First-principles data

Q: What does PBEsol ΔSCF on r2SCAN+rVV10 geometries give for an F atom (bonded to C) of intact adsorbed CHF3 on bare monoclinic HfO2(001) (coverage 0.95 per nm²) (remark: its lab check passed, but had no case like this; the surface is metastable, as it has a lower form; a bond of the surface opens)?
A: The E$_B$(F 1s) (adsorbate-free surface E$_{vac}$ = 0, calibrated to one experimental line) is 695.09 eV.